According to HSE06 hybrid DFT, the (100) surface of CaScTiPt2 in I-4m2 (13.1 Å film) has a work function Φ of 3.28 eV.
According to HSE06+D3(BJ), Cl substituting for P in black P in Cmce (1 in 24) has a theoretical widest DOS gap near the Fermi level EF of 0.402 eV and a theoretical E_LUMO − E_HOMO of 0.000 eV. Experimentally, undoped P (A17, Cmce) has a band gap of 0.3 eV.
According to HSE06 hybrid DFT, the (100) surface of LaScPt2Zn in I-4m2 (4.1 Å film) has a theoretical band-gap energy of 0.00 eV.
At the HSE06 hybrid DFT level, Nb4AuSiC2 in P-6m2 shows a N(E) within ~0.4 eV of EF of 0.366 states/eV per atom.
At the HSE06 hybrid DFT level, the neutral zinc vacancy (site 2 of 3) in MgZn6O7 in Imm2 (28-atom cell, from the pure elements) (remark: doubtful: it includes the strain energy of another functional's geometry) shows an energy of formation of 6.97 eV.
According to DFT-LDA, palladium replacing rhodium in CrRh in P4/mmm (1 in 16) has a substitution energy E_sub of 0.37 eV.
At the HSE06 hybrid DFT level, Au substituting for Sn in L12 Pt3Sn in Pm-3m (1 in 8) shows a N(E) within ~0.4 eV of EF of 0.393 states/eV per atom.
According to rMS-RPBEl, Li substituting for Zn in Cd3ZnSe4 in P-43m (1 in 4) (remark: doubtful: it includes the strain energy of another functional's geometry) has a substitution energy E_sub of 0.02 eV.
According to DFT-LDA, MgZrIrAl in F-43m has a theoretical band-gap energy of 0.91 eV.
At the DFT (PBEsol) level, the (100) surface of Sc4TiSb5 in I4/mmm (8.1 Å film) shows a N(E) within ~0.2 eV of EF of 0.580 states/eV per atom.
At the HSE06 hybrid DFT level, Cs2RhF4Cl2 in I4/mmm shows a maximum local spin moment of 0.697 μ_B and a harmonic mean of the directional hole effective masses of 2.915 m_0.
At the HSEsol+SOC level, PtSnSe in Pca21 shows a conduction-band effective mass of 0.17 m_0.